Q: What does rev-vdW-DF2 give for the band of the O-H stretch of OH bonded to Hf and Si (one mode per cell) at the reacting site before the step Hf-O-H* + SiMe3(NMe2) → Hf-O-SiMe3* + HNMe2 (earlier: HfCl4 binds at O-H and loses Cl as HCl, then H2O replaces the grafted group's Cl with OH, releasing HCl (three times)) on SiO₂(101) (α-cristobalite, 4.9 single silanols/nm²) (cell covering 1.6 square nanometres)?
A: The mean bond length ⟨r⟩ of the stretching bonds is 0.979 angstrom.